Simulation summary

crystal	theory	hole barrier from the first layer into the second [eV]	calculated first layer's gap [eV]	calculated second layer's gap [eV]
LaScO$_{3}$/La$_{0.5}$Bi$_{0.5}$Al$_{0.25}$Sc$_{0.75}$O$_{3}$ heterostructure (substrate: La$_{0.5}$Bi$_{0.5}$Al$_{0.25}$Sc$_{0.75}$O$_{3}$(001))	a dielectric-dependent hybrid + SOC	-0.722	6.206	4.074
ZnTe$_{0.6875}$Se$_{0.3125}$/Ga$_{0.0625}$In$_{0.9375}$P heterostructure (substrate: InP(110))	HSE06 + SOC	0.248	1.868	1.351